Compound & Symmetry & Theory & Remark & Highest Γ-point phonon frequency [cm⁻¹] \\
\hline
Sc$_5$BN$_6$ & P3m1, No. 156 & SevenNet-0 (machine-learned potential) & without LO-TO splitting & 1198 \\
RbTlH$_2$ & P4/mmm, No. 123 & PBEsol & without LO-TO splitting & 707 \\